According to r²SCAN, C2 Ge1 In1 Mo4 (P-6m2, no. 187) has a resistivity from phonons at 300 K (in the basal plane) of 29.85 μΩ cm, a resistivity from phonons at 300 K (along c) of 158.4 μΩ cm, an electron-phonon coupling constant λ of 0.748 and an electrons' mean free path at 300 K of 2.967 nm.